First-principles data

| crystal | method | remark | electronic reaction energy [eV] | reaction free energy with each gas at 1 bar (200 °C) [eV] | reaction free energy with each gas at 1 bar (300 °C) [eV] | reaction free energy with each gas at 1 bar (400 °C) [eV] |
|---|---|---|---|---|---|---|
| MoCl₄ (g) + 4 HI (g) = Mo (s) + 2 I2 (g) + 4 HCl (g) | optB88-vdW//rev-vdW-DF2 | this method missed its lab check, putting depositions too far uphill | 0.71 | 0.38 | 0.30 | 0.21 |